1. monoclinic HfO2(001) between TaN(001) electrodes, Hf atom (bonded to 1 H at 1.97 Å and 5 O at 1.99 to 2.26 Å; bonded to the added H; 3.2 Å into the monoclinic HfO2(001) from the electrode's outer plane) at interstitial H (1.8 Å into the monoclinic HfO2(001) from the electrode's outer plane) in a stack: LAK ΔSCF on r²SCAN geometries (remark: atoms' shifts narrowly missed their lab check; one small model of the interface; the stack has a lower, rebuilt form; without the defect, a final state screened by an electron from the metal, up to 1 eV under the poorly screened one; a final state screened by an electron from the metal, up to 1 eV under the poorly screened one; the frozen core made Hf's shifts 21% too large in test molecules) defect-induced shift in the Hf 4f binding energy of the same atom 0.24 eV
2. gaseous GaMeCl, name: chloro(methyl)gallium: binary-encounter-Bethe (BEB) theory on G0W0 levels//ωB97X-D3(BJ) (remark: this method missed its lab check) maximum total electron-impact ionization cross section 10.0 Å²